Computed values

Ru(0001) with 1.0 F per nm² on its terrace, etch step *RuF3 + *F → RuF4(g) (the Ru is an adatom, and takes F from the terrace), 1.01 nm² cell / r²SCAN+rVV10 (remark: not checked against measurements; a higher saddle may lie on the way; a structure isn't fully relaxed) / kinetic barrier: 0.63 eV / E_a,rev (from the adsorbed products): 0.13 eV
adsorbate-free MgO(100), etch step PF3(g) → F (on 2 Mg) + PF2 (on 2 Mg and 1 O) (PF3 breaking its P-F bond), 1.41 nm² surface cell / r²SCAN+rVV10 (remark: not checked against measurements; the path starts from an adduct; the saddle covers only a later part of the step; the saddle may be that of another motion) / energy barrier measured from the path's initial state: 1.10 eV / saddle-point energy relative to the separated-reactant asymptote: -0.31 eV
hydroxylated (101) surface of α-cristobalite SiO2, 4.9 OH nm⁻², all single silanols, reaction O-H* + SiMe3(OMe) → O-SiMe3* + MeOH (first ligand exchange), 1.63 nm² surface cell / ωB97M-V//r²SCAN+rVV10 (remark: r2SCAN+rVV10 missed its lab check on barriers) / transition-state energy relative to the adsorbed state: 1.28 eV / ΔE_TS with reactants at infinite separation as reference: 0.45 eV / activation energy of the reverse reaction starting from the adsorbed products: 1.72 eV
bare GaN(10-10), reaction HfCl4 → HfCl3* + Cl* (dissociative adsorption), 0.99 nm² cell / r²SCAN+rVV10 (remark: this method missed its lab check on barriers) / transition-state energy relative to the adsorbed state: 0.31 eV / ΔE_TS with reactants at infinite separation as reference: -3.65 eV / reverse barrier height E_b,rev: 0.02 eV
β-Si3N4(0001) with 6.0 NH2 and 6.0 NH per nm², reaction N-H* + Ti(NMe2)4 → N-Ti(NMe2)3* + HNMe2 (first ligand exchange), 1.50 nm² cell / HSE06-D3(BJ)//r²SCAN+rVV10 (remark: r2SCAN+rVV10 missed its lab check on barriers) / transition-state energy relative to the adsorbed state: 1.24 eV / ΔE_TS with reactants at infinite separation as reference: 0.36 eV / activation energy of the reverse reaction starting from the adsorbed products: 0.46 eV
fully strained Si0.5Ge0.5(001)-(2×1) on the Si lattice, Cl-covered, in-plane strain −2.0%, reaction H(g) + Cl* → HCl(g) (abstraction by a radical) at a surface Si atom, 2.36 nm² surface cell / r²SCAN+rVV10 (remark: this method missed its lab check on barriers; one random arrangement of the alloy) / transition-state energy relative to the adsorbed state: 0.23 eV / ΔE_TS with reactants at infinite separation as reference: 0.18 eV / activation energy of the reverse reaction starting from the adsorbed products: 0.81 eV / overall reaction barrier, maximum energy rise from any state to a subsequent state, including product desorption: 0.26 eV
(111)-oriented silicon in which every top surface atom carries one H atom, etch step (*Si)GeH(OH)2 + HF(g) + H2O(g) → *SiH + GeHF(OH)2(g) + H2O(g) (HF breaking the last Ge-Si back bond, with H2O as the proton's relay), 1.15 nm² surface cell / RPBE//r²SCAN+rVV10 (remark: r2SCAN+rVV10 missed its lab check on barriers) / intrinsic activation barrier (referenced to the adsorbed reactants): 1.95 eV / saddle-point energy relative to the separated-reactant asymptote: 1.35 eV / reverse barrier height measured from the adsorbed product state: 1.86 eV / effective barrier (largest energy rise from an earlier to a later state along the pathway, including desorption): 2.00 eV
InN(11-20) clean surface, reaction Ge (adatom) + In (top layer) → Ge (top layer) + In (adatom) (an adatom's exchange into the top layer), 1.40 nm² surface cell / r²SCAN+rVV10 (remark: not checked against measurements) / ΔE‡: 0.76 eV / reverse barrier from an intermediate: 2.17 eV
bare monoclinic HfO2(-111), reaction Hf(NEtMe)4 → Hf(NEtMe)3* + NEtMe* (dissociative adsorption), 1.31 nm² cell / RPBE//r²SCAN+rVV10 (remark: r2SCAN+rVV10 missed its lab check on barriers; a higher saddle may lie on the way; a lower path may exist; a more strongly bound state lies off this path; crowded by its periodic images; the saddle covers only a later part of the step) / transition-state energy relative to the adsorbed state: 0.69 eV / maximum uphill energy along the reaction pathway, from any state to any later one: 1.38 eV
hydroxylated monoclinic ZrO2(-111), with 4.5 bridging OH per nm², carrying the product of Mo(CO)6 → Mo(CO)5* + CO, reaction Mo(CO)5* + H2 → Mo(CO)4(H2)* + CO, 1.33 nm² supercell / ωB97M-V//r²SCAN+rVV10 (remark: not checked against measurements; the ligand could probably leave far faster unaided) / ΔE‡ (from the adsorbed state): 1.06 eV / ΔE‡ relative to the separated reactants: 0.83 eV
bare TiN(100), reaction SiMe2(nBu)(NMe2) → SiMe2(nBu)* + NMe2* (SiMe2(nBu)(NMe2) = butyl(dimethylamino)dimethylsilane), 1.16 nm² cell / RPBE//r²SCAN+rVV10 (remark: r2SCAN+rVV10 missed its lab check on barriers; crowded by its periodic images) / ΔE‡ (from the adsorbed state): 1.62 eV / ΔE‡ relative to the separated reactants: 2.55 eV
clean Si(001)-2×1, with its top layer of Sb, reaction N (adatom) + Sb (top layer) → N (top layer) + Sb (adatom) (an adatom's exchange into the top layer), 2.36 nm² cell / rev-vdW-DF2//r²SCAN+rVV10 (remark: not checked against measurements) / activation energy from an intermediate: 0.52 eV / reverse barrier height E_b,rev: 2.38 eV
α-AlF3(01-12) at its sixfold-coordinated site, ligand transfer F* + SiCl4 → Cl* + SiFCl3, which hands Cl to a top Al atom (originally bonded to 6 F), 1.92 nm² surface cell / rev-vdW-DF2//r²SCAN+rVV10 (remark: r2SCAN+rVV10 missed its lab check on barriers; a higher saddle may lie on the way; the barrier may be largely the molecule's release from another site; the saddle may be that of another motion) / ΔE‡ relative to the adsorbed state: 0.75 eV / saddle-point energy relative to the separated reactants: 0.24 eV / E_a,rev (from the adsorbed products): 1.22 eV / overall activation energy with desorption included, taken as the largest climb from any state to a later one: 0.85 eV
AlAs(110) clean surface, reaction Si (adatom) + Al (top layer) → Si (top layer) + Al (adatom) (an adatom's exchange into the top layer), 1.36 nm² surface cell / rev-vdW-DF2//r²SCAN+rVV10 (remark: not checked against measurements; a structure isn't fully relaxed) / ΔE‡: 1.15 eV / reverse barrier height E_b,rev: 1.26 eV
otherwise clean GaAs(001) with the β2(2×4) reconstruction, reaction C2H5* → H* + C2H4(g) (β-hydride elimination; the group's β H atom goes to a surface As atom that is bonded to its site) at a threefold atom at the trench's edge and the dimer atom that it bears (Ga-C2H5 and bare As), 2.55 nm² surface cell / r²SCAN+rVV10 (remark: not checked against measurements) / ΔE‡: 1.48 eV / activation energy of the reverse reaction starting from the adsorbed products: 0.41 eV / overall reaction barrier, maximum energy rise from any state to a subsequent state, including product desorption: 1.64 eV
Al2SiO5 glass, reaction Si-O + NH3 → Si-NH2 + H-O of one molecule with one Si-O bond, one reaction site chosen for a low transition state: 1.61 Å bond, attacked Si 4-fold coordinated by O, leaving O linked to 1 Si and 1 Al at 122° from the bond / r²SCAN+rVV10 (remark: barely checked against measurements; a learned potential made the glass; other bonds change too; probably about 0.2 eV too low, to judge by coupled cluster on molecules; the search is unsure in glasses with a metal; includes the molecule's move from another atom, where it may react more easily; the attacked bond doesn't fully break) / activation barrier ΔE‡ referenced to the molecule's most stable precursor state at the bond: 1.25 eV
bare RuAl(110), etch step CCl4(g) → CCl3 (on 1 Ru) + Cl (on 1 Ru), where the CCl3 is held only through its Cl, with no bond from its C to the surface (CCl4 breaking its C-Cl bond), 1.00 nm² cell / RPBE//r²SCAN+rVV10 (remark: not checked against measurements; its electronic state is in doubt; r2SCAN+rVV10's magnetism here may be an artefact) / ΔE‡ relative to the adsorbed state: 0.09 eV / saddle-point energy relative to the separated reactants: -0.10 eV / effective activation energy E_a,eff (largest uphill climb from any state to a later one): 0.10 eV
OH-terminated amorphous Al2O3 (7.2 OH nm⁻²), reaction O-H* + Mo(NtBu)2(NMe2)2 → O-Mo(NtBu)2(NMe2)* + HNMe2 (Mo(NtBu)2(NMe2)2 = bis(tert-butylimido)bis(dimethylamido)molybdenum) at a full inhibitor layer of butylphosphonic acid (bound by BuPO3H2 + OH* → PC4H10O3* + H2O; 5.4 per nm²), less one molecule per cell,, 1.11 nm² supercell / ωB97M-V//r²SCAN+rVV10 (remark: not checked against measurements; crowded by its periodic images; from a constrained structure, not a true saddle; one patch of a glass that a learned potential made; the reference layer relaxed to a lower form; the slab has a lower form) / ΔE‡ (from the adsorbed state): 8.14 eV
Cl-terminated Ge(111), reaction PH3(g) + Cl* → PH2* + HCl(g) (exchange with a surface group; the two bonds swap partners) at a surface Ge atom, 1.25 nm² surface cell / HSE06-D3(BJ)//r²SCAN+rVV10 with a ωB97M-V cluster correction (remark: not checked against measurements; a higher saddle may lie on the way; the saddle covers only a later part of the step) / transition-state energy relative to the adsorbed state: 1.60 eV / ΔE_TS with reactants at infinite separation as reference: 1.45 eV / activation energy of the reverse reaction starting from the adsorbed products: 1.51 eV / overall reaction barrier, maximum energy rise from any state to a subsequent state, including product desorption: 1.60 eV